First-principles data

r2SCAN meta-GGA predicts that orthorhombic Y4SiSe3 (Cmmm) has a wavelength of the dip in reflectivity of 720 nm and a minimum reflectance of the dip of 21 %.